DFT results

initially clean GaAs(110) after adsorption of 8.9 Cl atoms per nm², 1.35 nm² cell | r2SCAN+rVV10 (remark: a rebuilt layer, which a real surface needn't reach) | mean Bader charge on the unmodified surface, lifted Ga bonded to 2 added Cl 0.68 e | Bader charge after modification (mean), lifted surface Ga bonded to 2 added Cl 1.20 e
amorphous-phase InGaZnO4, O atom (bonded to 2 Ga and 2 Zn; 3.23 Å from the defect) at interstitial H (charge -1; as a hydroxyl; nearest metals Zn at 2.4 Å, In at 2.6 Å, In at 2.6 Å, Zn at 2.8 Å and In at 3.2 Å) | LAK on r2SCAN geometries (remark: such values missed their lab check; a learned potential made the glass; it may ionize in a larger cell; metals trap two of the electrons, and in HSE06 such forms are almost never as stable as charge +1; includes a lasting rearrangement of the glass) | ¹⁷O quadrupolar coupling constant C_Q -2.97 MHz
clean TiN(100) surface, Ga atom (bonded to 3 C, and to N of the surface) of intact adsorbed GaEt3, coverage 0.86 per nm² | PBEsol ΔSCF on r2SCAN+rVV10 geometries (remark: not checked against measurements; the hole is probably overscreened in this small cell) | core-level Ga 2p3/2 binding-energy shift (relative to Ga bonded to 3 C in gaseous GaEt3, after adding the adsorbate-free surface's work function) -2.67 eV
gaseous Si(O)H, name: hydridooxosilicon | ωB97M-V//ωB97X-D3(BJ) | Si 3p weight in the hole orbital created by vertical ionization 29 % | O 2p weight in the hole orbital created by vertical ionization 26 % | Si 3s weight in the hole orbital created by vertical ionization 23 % | H 1s weight in the hole orbital created by vertical ionization 17 % | proportion of the orbital vacated on vertical ionisation lying outside the occupied shells of the free atoms 5 % | r.m.s. radius of the orbital that loses an electron on vertical ionisation 1.6 angstrom
gas-phase oxidative addition CoCp(CO) + CH3CH2I → Co(C2H5)CpI(CO) | ωB97X-D3(BJ) | entropy of reaction at 298 K and 1 bar -199.1 J/(mol K) | ΔZPVE from reactants to products 9.5 kJ/mol
Rh2Si (Pnma), (102) surface, outer planes as cut: Rh/Rh/Rh/Si at depths of 0.0/0.4/0.9/1.1 Å, axes: 5.5 × 3.9 × 7.4 Å | rev-vdW-DF2 (remark: not checked against measurements) | workfunction 4.92 eV
V_N near the Si3N4/Si(111) interface, 4.2 Å into the amorphous Si3N4 from interface 2, at a site bonded to 3 Si | DFT (r2SCAN) (remark: one site in one model; one charge is only metastable; includes a wider rearrangement of the stack; not converged with the cell's size; the same calculation in HSE06 missed its lab check) | thermodynamic charge-state transition energy (0/-1) from the top of the silicon valence band 1.40 eV
a free-standing (001) film of 4 cation layers cut from polar orthorhombic (Pca21) ZrO2, polar axis c, with 2 H2O taken up on each face and 1 × (H⁺ taken off on the positive face and H⁺ added on the negative face) per 27 Å² cell | PBEsol on r2SCAN+rVV10 geometries (remark: not checked against measurements; rough, as the bare film leaves this phase) | change in total energy per cell when the adsorbate-free film takes up H2O (negative if stabilizing) -5.639 eV
gaseous MoH4⁺, quartet, rearranged, cation of: molybdenum tetrahydride | ωB97X-D3(BJ) | shortest Mo–H distance 1.654 angstrom
wurtzite AlN doped with In (25% of all cation sites), with the dopants restricted to alternating c-planes, stress-free, Al36In12N48 cell, uniform polarization reversal through the layered hexagonal structure | DFT (PBEsol) (remark: not checked against measurements) | polarization reversal barrier 346.6 meV per formula unit | total energy change on polarization reversal with the dopant configuration frozen 0.1 meV per formula unit | c-axis spontaneous polarization, half the polarization change on switching 130.0 μC cm⁻²
Cl dopant at the O site of amorphous In-Ga-O with cation ratio In:Ga = 1:1, at an O site originally bonded to Ga at 2.02 Å, In at 2.09 Å, In at 2.17 Å, In at 2.33 Å, Fermi level at the conduction band minimum, against ½Cl2 and ½O2 | hybrid DFT (HSE06) (remark: a learned potential made the glass; not checked against measurements; one site in one model) | defect formation energy, q = +1 2.49 eV
Si36F8O68 model of FSG (SiOF) containing 7 atom % F, reaction Si-O + HF → Si-F + H-O of one molecule with one Si-O bond, at one 1.63 Å bond picked for a low transition state, with the attacked Si bonded to 4 O, and the leaving O to 2 Si at an angle of 132° to the bond | r2SCAN on r2SCAN+rVV10 geometries (remark: not checked against measurements; the glass is a bond-switching model) | encounter complex energy relative to the infinitely separated molecule and glass -0.37 eV
a-SiO2 with OH coverage of 4.1 nm⁻², C atom (in a molecule with no bond to the surface; bonded to 2 H, C and Si) of intact adsorbed Si(nPr)(OMe)3, coverage 0.69 per nm² | PBEsol ΔSCF on r2SCAN+rVV10 geometries (remark: not checked against measurements; one small patch, and a learned potential made the glass; the surface is metastable, as it has a lower form) | core-level C 1s binding-energy shift (relative to C bonded to 2 H, C and Si in gaseous Si(nPr)(OMe)3) -0.32 eV
Sr-Zr co-doped wurtzite AlN with 4.17% Sr and 4.17% Zr on the cation sites, stress-free, one quasi-random Al44Sr2Zr2N48 cell, single domain | r2SCAN+rVV10 (remark: not checked against measurements) | piezoelectric stress constant e33 1.69 C/m2 | piezoelectric stress constant e31 -0.59 C/m2 | piezoelectric stress constant e15 -0.36 C/m2 | e31,f -1.17 C/m2
*SiH3I → *SiH2I + *H on the Ni/Si-terminated NiSi(111) facet | rev-vdW-DF2 (remark: not checked against measurements) | ΔEr (each adsorbed species calculated separately) -1.25 eV
clean Rh(111) surface, Si atom (in C6H18N3Si; bonded to 3 N, and to 2 Rh of the surface) of reacted SiH(NMe2)3 (split into C6H18N3Si (on Rh) and H (on Rh)), coverage 1.01 per nm² | PBEsol ΔSCF on r2SCAN+rVV10 geometries (remark: not checked against measurements; other products may be lower) | core-level Si 2p3/2 binding-energy shift (relative to Si bonded to H and 3 N in gaseous SiH(NMe2)3, after adding the adsorbate-free surface's work function) -0.06 eV
reaction IrF* → Ir* + F* on Ir(211) precovered with 7.3 CO per nm², 1.09 nm² cell | harmonic transition-state theory on r2SCAN+rVV10//rev-vdW-DF2 (remark: the same calculation in rev-vdW-DF2 missed its lab check on clean surfaces' barriers; the layer rearranges into a higher form than its reference, and a lower one may exist; the layer has a lower arrangement that the search missed) | decadic logarithm of the forward rate coefficient in s⁻¹ at 200 °C 3.6 | decadic logarithm of the forward rate coefficient in s⁻¹ at 300 °C 5.1 | decadic logarithm of the forward rate coefficient in s⁻¹ at 400 °C 6.1
amorphous Ga-Zn oxide (Ga:Zn = 5:1), Zn atom (neighbours O at 1.91, 2.00 and 2.08 Å; nearest metal Ga at 2.77 Å; 3.38 Å from the defect) at an O vacancy holding one H (charge 0; as H on metal; the missing O was bonded to 3 Ga; nearest metals Ga at 1.8 Å, Ga at 1.9 Å, Ga at 2.8 Å, Ga at 2.9 Å and Zn at 3.4 Å) | LAK on r2SCAN geometries (remark: not checked against measurements; a learned potential made the glass; the structure isn't a minimum in HSE06; the isotropic part lacks core polarization; this form is never the stable one in HSE06) | ⁶⁷Zn isotropic hyperfine parameter A_iso 268 MHz | zinc-67 principal hyperfine parameter A of smallest magnitude 258 MHz | ⁶⁷Zn HFC tensor principal value of intermediate magnitude 259 MHz | largest-magnitude ⁶⁷Zn A-tensor principal component 288 MHz
amorphous In-Ga mixed oxide with a molar In-to-Ga ratio of 1:2, In atom (bonded to 5 O and 1 H; to 5 O without the defect; 2.12 Å from the defect) at an O vacancy holding one H (charge +1; as H on metal; the missing O was bonded to 4 In; nearest metals In at 2.1 Å, In at 2.2 Å, In at 2.3 Å, Ga at 3.3 Å and In at 3.6 Å) | HSE06 on r2SCAN geometries (remark: such values missed their lab check, which had only other elements; a learned potential made the glass) | C_Q (e²qQ/h) of ¹¹⁵In 166 MHz
CH3CH2CH3* → CH3CH2CH2* + H* on Ru/Si-terminated RuSi(110) with the CsCl structure | optB88-vdW//rev-vdW-DF2 (remark: the same calculation in rev-vdW-DF2 missed its lab check) | forward activation barrier from the adsorbed reactant 1.16 eV | transition-state energy relative to the gas-phase reactant 0.73 eV
amorphous multicomponent oxide with In, Ga and Zn cations in a mole ratio of 1:2:1, O atom (bonded to 2 In and 2 Ga; 2.92 Å from the defect) at an O vacancy holding one H (charge -1; as H on metal; the missing O was bonded to 3 Ga; nearest metals Ga at 1.4 Å, Zn at 2.0 Å, Ga at 2.3 Å, Zn at 3.0 Å and Ga at 3.2 Å) | HSE06 on r2SCAN geometries (remark: such values missed their lab check; a learned potential made the glass; metals trap two of the electrons, and in HSE06 such forms are almost never as stable as charge +1) | ¹⁷O quadrupolar coupling constant C_Q 2.37 MHz
orthorhombic iridium monosilicide (Pnma, no. 62), Si self-interstitial (Si_i) | RPBE (remark: the same calculation in r2SCAN missed its lab check on diffusion in compounds; the perfect crystal would probably distort at 0 K; a lower path may exist; the crystal distorts easily, so it may depend on the cell; may not be converged with the cell's size) | activation energy for diffusion along a (formation + migration), stoichiometric crystal at 300 °C 4.02 eV
beta-gallia, N–N defect pair (NO–NO), charge +1, spin 1/2, on the O site with 3 Ga at a mean 1.87 Å and the O site with 3 Ga at a mean 1.87 Å, about C2h symmetry, nucleus: Ga with 5 O at 1.90 to 2.08 Å and 1 N at 2.30 Å, 2.3 Å from the atom with the most spin, mean of 2 alike | DD-PBE0 on HSE06 geometries (remark: this charge is never the stable one; the isotropic part lacks core polarization) | ⁶⁹Ga isotropic hyperfine coupling 66.2 MHz | anisotropic part (A∥ − a_iso)/2 of the ⁶⁹Ga hyperfine interaction 11.1 MHz
Ia-3 phase of In2O3 with tungsten incorporated at 3.12% of its indium sites (9.5×10²⁰ dopants per cm³), periodic array of neutral dopants, site beside 6 O, at the undoped r2SCAN lattice, site symmetry 2, no spin-orbit coupling | LAK on r2SCAN geometries (remark: not checked against measurements; another form is close in energy, and other methods may prefer it) | Fermi energy EF above the conduction-band minimum (CBM) 1.144 eV